Computed values

HISS run on near-interface N_O in a-SiO2/a-InGaZnO4 (model 2), 6.4 Å into the a-InGaZnO4 from interface 1 (remark: one site in one model; includes a wider rearrangement of the stack; an unsure charge correction; the same calculation in HSE06 missed its lab check) finished: (+5/+4) charge transition level above the VBM of amorphous InGaZnO4 = 1.26 eV
HISS run on Sn on Ga's site with added F near the interface of amorphous HfO2 on amorphous InGaZnO4, 1.1 Å into the amorphous InGaZnO4 from interface 1 (remark: one site in one model; a metastable level in HSE06; the passivant doesn't stay bonded at the defect; includes a wider rearrangement of the stack; involves a charge at which the stack's own anions bond to each other; the same calculation in HSE06 missed its lab check) finished: (+2/+1) charge transition level above the VBM of amorphous InGaZnO4 = 2.35 eV